First-principles data

Formula  System  Theory  Remark  Result
the reaction N2H4* → 2 NH2* on Ir(211) precovered with 12.8 F per nm²  1.09 nm² cell  harmonic transition-state theory on RPBE//rev-vdW-DF2  the layer rearranges into a higher form than its reference, and a lower one may exist; any barrier to entering the layer is left out  common logarithm of the reaction probability per surface collision from the gas phase at 300 °C, layer blocking not included 0.0
(0001)-oriented β-Si3N4 with 6.0 NH2 and 6.0 NH surface species per nm²  band of the antisymmetric Si-Cl stretch of Cl bonded to Si (mixed with the symmetric Si-N stretch of NH bonded to two Si; 2 modes per cell) at the reacting site after the step N-H* + SiCl4 → N-SiCl3* + HCl, cell area 1.5 nm²  r²SCAN+rVV10  such values missed their lab check in r2SCAN+rVV10; the product may have lower forms; less sure, as it couples to atoms that were held  intensity-weighted ⟨ν̃_harm⟩ 568 cm-1; harmonic wavenumber with deuterium substituted for hydrogen 562 cm-1